Calculated properties

1. orthorhombic Ti2Ni5Pt (space group Pbam, no. 55): DFT-r2SCAN ε2^inter(3 eV) 26, ε2^inter(5 eV) 5.7
2. CaAuSn (space group Pnma): DFT-r2SCAN Au 5d orbital occupancy per atom 9.7, barycentre of the filled part of the Au 5d band referenced to the Fermi energy -4.96 eV, Sn 5s orbital occupancy per atom 1.6, barycentre of the filled part of the Sn 5s band referenced to the Fermi energy -7.65 eV, Sn 5p orbital occupancy per atom 3.6, barycentre of the filled part of the Sn 5p band referenced to the Fermi energy -2.71 eV
3. tetragonal Mg8InGa5 (space group I-4, no. 82): DFT-r2SCAN Vzz at the In nucleus 9.35 ×10²¹ V/m², In-site field-gradient asymmetry parameter 0.00, size of the In NMR quadrupolar coupling CQ 175 MHz, highest NQR transition frequency for In 29.1 MHz
4. orthorhombic NiPu2ZrS5 (space group Cmc21, no. 36): DFT-r2SCAN DOS at EF with SOC 0.20 per eV per atom